{"compound": "TaRuAl", "space_group": "Imma", "method": "HSEsol", "calculated bandgap energy [eV]": 0.0}
{"compound": "TiZn2Ge", "space_group": "P4/mmm", "method": "SCAN+rVV10", "D(E) averaged from about 0.2 eV below to about 0.2 eV above E_F [states/eV per atom]": 0.290, "⟨v_F⟩ [10⁵ m/s]": 6.664}
{"compound": "NaLaIn2Cl6", "space_group": "R3", "method": "r²SCAN+SOC", "atomic volume [Å³/atom]": 32}
{"compound": "NaLiZrSe3", "space_group": "C2/m", "system": "-1.6% biaxial strain in the (001) plane", "method": "mBJ", "calculated direct band gap [eV]": 1.792}
{"compound": "CoInSi", "space_group": "P21/m", "method": "PBEsol", "wavenumber of the lowest-lying optical phonon at the Brillouin zone centre (negative if imaginary) [cm-1]": 107.7}
{"compound": "K2Ca2AsP", "space_group": "P-4m2", "method": "r²SCAN", "formation enthalpy [eV atom⁻¹]": -0.8}
{"compound": "ZrGe", "space_group": "Cmcm", "system": "+3% (001) biaxial strain, out-of-plane dimension fixed", "method": "HSE12", "remark": "without LO-TO splitting", "top zone-centre optical mode [cm-1]": 241}
{"compound": "CsRb2Ir3O6", "space_group": "Cm", "method": "MACE-MPA-0 (machine-learned potential)", "remark": "without LO-TO splitting", "top zone-centre optical mode [cm-1]": 459}
{"compound": "TiMoSi", "space_group": "P4/nmm", "method": "HISS", "calculated bandgap energy [eV]": 0.0}
{"compound": "Ca2TiO4", "space_group": "I4/mmm", "system": "lattice parameters set to Ca2SiO4 values", "method": "PBEsol+U", "calculated direct band gap [eV]": 2.964}
{"compound": "RhNi3Al4", "space_group": "Im-3m", "method": "LAK", "formation enthalpy [eV atom⁻¹]": -0.7}
{"compound": "MgHg2ZnSe4", "space_group": "R3m", "system": "+2.4% uniaxial strain parallel to [0001]", "method": "r²SCAN+SOC", "atomic volume [Å³/atom]": 27}